Formula & Space group & Case & observed & Method & Remark & Ionization potential (IP) [eV] \\
\hline
tetragonal SiTe₄Tl₂Zn & I4̄2m, no. 121 & (100) surface plane, 12.5 Å thick layer & - & hybrid DFT (HSE06) & - & 5.8 \\
monoclinic AlGaInP₃ & Cc, no. 9 & (010) surface plane, 17.8 Å thick layer & - & r²SCAN+D3(BJ) & - & 5.5 \\
rhombohedral Cl₄CuLi₃ & R3m, no. 160 & (112̄0) surface plane, 3.8 Å thick layer & - & r²SCAN+D3(BJ) & - & 6.1 \\
AgCl & R3m & (11-20) surface, 10.4 Å film & AgCl (Fm-3m): ionisation energy 6 eV (photoemission threshold) & HSE12 & - & 7.6 \\
tetragonal BaCrO₄ & I4₁/amd, no. 141 & (110) surface plane, 8.3 Å thick layer & - & DFT-PBEsol & - & 6.8 \\
tetragonal KO₄Rb₂Tc & I4̄, no. 82 & (100) surface plane, 12.7 Å thick layer & - & hybrid DFT (HSE06) & - & 3.7 \\
rhombohedral Al₄NP₃ & R3m, no. 160 & (112̄0) surface plane, 9.2 Å thick layer & - & hybrid DFT (HSE06) & - & 6.0 \\
Ra2TeH2 & - & (101) film, about 8 Å thick (on the ordered crystal's own axes), with Cl for the outermost H & - & hybrid DFT (HSE06) & - & 3.9 \\
CdInPSe & R3m & (11-20) surface, 4.2 Å film & - & EV93 & - & 5.3 \\
monoclinic Bi₂Sb₄SeTe₈ & C2/m, no. 12 & sheet, 1 layer thick & - & rVV10 & - & 5.2 \\
Ba2MgSO6 & Fm-3m & (110) surface, 8.2 Å film & - & DFT-PBEsol & - & 5.0 \\
monoclinic AsBrS & P2₁/m, no. 11 & sheet, 1 layer thick & - & rVV10 & - & 6.5 \\
monoclinic Hf₂S₈SnZr & C2/m, no. 12 & sheet, 1 layer thick & - & rVV10 & - & 6.7 \\
trigonal O₆SrTa₂ & P3̄1m, no. 162 & (112̄0) surface plane, 10.6 Å thick layer & - & hybrid DFT (HSE06) & - & 8.7 \\
BaSnO3 & R-3 & (11-20) surface, 11.4 Å film & BaSnO3 (Pm-3m): ionisation energy 7.01 eV & rMS-RPBEl & - & 5.4 \\
SrGe2As2 & R-3m & sheet, 1 layer & - & MGGAC & - & 5.1 \\
rhombohedral In₂P₂Sr & R3̄m, no. 166 & (112̄0) surface plane, 6.1 Å thick layer & - & HSEsol & - & 3.9 \\
trigonal Br₆CsSbSr & P312, no. 149 & (112̄0) surface plane, 11.4 Å thick layer & - & HSE12 & doubtful: the cells may differ in a second way, such as a distortion that only some of them made, so their differences needn't come from the stated change & 7.2 \\
monoclinic AlGa₂InO₆ & C2/c, no. 15 & (010) surface plane, 9.0 Å thick layer & - & vdW-DF2 & - & 7.1 \\
Ba2Ag2S2Se & C2/m & (001) surface, 17.8 Å film & - & hybrid DFT (HSE06) & - & 4.8 \\
Y2AuCuSi2 & P-6m2 & (11-20) surface, 4.2 Å film & - & HSE12 & doubtful: this k-mesh is coarse for a metal & 4.2 \\
Mg2Pb2SnS5 & R-3m & (11-20) surface, 7.9 Å film & - & hybrid DFT (HSE06) & - & 5.3 \\
orthorhombic OSn & P2₁2₁2₁, no. 19 & (010) surface plane, 8.2 Å thick layer & OSn (P4/nmm): ionisation energy 4.65 eV (film, p-type, measured in air, photoelectron spectroscopy in air) & r²SCAN+D3(BJ)-ATM & - & 5.4 \\
rhombohedral Mg₂Pb₃S₄Se & R3̄m, no. 166 & (112̄0) surface plane, 8.0 Å thick layer & - & optPBE-vdW & doubtful: the cells may differ in a second way, such as a distortion that only some of them made, so their differences needn't come from the stated change & 5.2 \\
scheelite-type CsO₄Tc & I4₁/a, no. 88 & (001) surface plane, 3.5 Å thick layer & - & DFT-PBEsol & - & 7.4 \\
NaO & Cmce & (110) surface, 4.3 Å film & - & hybrid DFT (HSE06) & - & 4.0 \\
orthorhombic Cu₂MgS₂Se₂Si & Fmm2, no. 42 & (110) surface plane, 11.0 Å thick layer & - & BEEF-vdW & - & 5.7 \\
Cl₂Pb & - & (001) film, ~9 Å thick, outermost Cl replaced by Br & - & HSE06@PBE & - & 7.2 \\
trigonal C₂GeSi₅ & P3m1, no. 156 & (112̄0) surface plane, 6.7 Å thick layer & - & hybrid DFT (HSE06) & doubtful: this k-mesh is coarse for a metal & 4.9 \\
monoclinic AsCs₂Tl & P2₁/m, no. 11 & (010) surface plane, 9.9 Å thick layer & - & WC & - & 2.3 \\
orthorhombic CdHg₄Se₃Te₂ & Imm2, no. 44 & (100) surface plane, 8.9 Å thick layer & - & hybrid DFT (HSE06) & - & 5.7 \\
monoclinic Cu₂HgIn₂S₅ & Cm, no. 8 & (010) surface plane, 3.9 Å thick layer & - & DFT (r2SCAN) & - & 5.1 \\